Computed values

Task: estimate the r²SCAN result for WSiGe (P4/mmm) (1 + 1 superlattice) (remark: doubtful: it includes the strain energy of another functional's geometry).
Answer: formation energy -0.1 eV per atom

Task: estimate the GGA-PBEsol result for MgZnO2 (Pmc21).
Answer: atomic volume 12 Å3/atom

Q: What does PBEsol+D3(BJ) give for orthorhombic silicon(IV) selenide (remark: doubtful: it relaxed to a cell whose proportions differ from the given one's by over 8%)?
A: The calculated VBM–CBM gap is 1.2 eV.
As measured, SiSe2 (phase not stated) has a band gap of 2.4 eV.

Q: What does HSE give for a 2D form of gallium(II) selenide (two monolayers in the same orientation, selenium above gallium)?
A: The calculated VBM–CBM gap is 2.5 eV.

Task: estimate the optB88-vdW result for trigonal ordered Ta0.5Nb0.5SSe (P3m1) (4/4 superlattice) (remark: doubtful).
Answer: mean density of states in a window of roughly ±0.4 eV centred on E_F 0.661 states/eV per atom

Task: estimate the r²SCAN+rVV10 result for rhombohedral SrCaNCl (R3m) (remark: doubtful).
Answer: directional harmonic mean hole mass ⟨1/m_h*⟩⁻¹ 2.740 m₀

Q: What does r²SCAN give for a sheet of WSeTe (two layers, parallel, Se over Te) (remark: doubtful)?
A: The E_vac − E_CBM is 3.2 eV.

Task: estimate the GGA-PBEsol result for trigonal Mg6O4SeS (P-3m1) (2/2 superlattice).
Answer: formation energy -2.1 eV per atom